Within r2SCAN+SOC, GaPtLa2 (P21/m) (remark: doubtful: it includes the strain energy of another functional's geometry) is found to have a ΔHf of -0.92 eV/atom.
ZnRhRuV (F-43m) was studied in r²SCAN, where its ΔHf equals -0.45 eV/atom.
PdZrGe (P21/m) was studied in PET-OMAD-S (machine-learned potential), where its ΔHf equals -0.98 eV/atom.
La2SrP (R3m) was studied in r2SCAN-L (remark: doubtful: it includes the strain energy of another functional's geometry), where its ΔHf equals -0.80 eV/atom.
ReLi2Br6 (P-31m) was studied in r2SCAN+rVV10 (remark: not the ground state), where its ΔHf equals -1.23 eV/atom.
Within GAM, Nb4Ta3CN6 (P3m1) is found to have a ΔHf of -0.36 eV/atom.
ZnAgHf (P-6m2) was studied in vdW-DF3-opt2 (remark: doubtful: it includes the strain energy of another functional's geometry), where its ΔHf equals -0.13 eV/atom.
A nanosheet of MoW3S4Te4 (Cm) (1 layer) was studied in HSE06 (remark: doubtful: it includes the strain energy of another functional's geometry), where its ΔHf equals -0.53 eV/atom.
Cu3SbTe4 (I-42m) was studied in PET-OMat-S (machine-learned potential), where its ΔHf equals -0.07 eV/atom.
brookite TiO2 (Pbca) was studied in BEEF-vdW (remark: doubtful: it includes the strain energy of another functional's geometry), where its ΔHf equals -3.07 eV/atom. As measured, it has a formation enthalpy of -941.8 kJ/mol, or -3.254 eV/atom (brookite, 298 K).
In3GaMg2O8 (R3m) was studied in WC (remark: doubtful: it includes the strain energy of another functional's geometry), where its ΔHf equals -1.96 eV/atom.
CdCu2SiSe2Te2 (Fmm2) was studied in HSE06, where its ΔHf equals -0.40 eV/atom.
Re3MnSr4Si4 (I-42m) was studied in r²SCAN (remark: not the ground state), where its ΔHf equals -0.31 eV/atom.
IrRu2W (Cmcm) was studied in RPA@r2SCAN, where its ΔHf equals -0.26 eV/atom.
Ba2SrMg2As4 (C2/m) was studied in r²SCAN, where its ΔHf equals -1.21 eV/atom.
Within r²SCAN, In2Ti3ZrHf2 (Fmmm) is found to have a ΔHf of -0.17 eV/atom.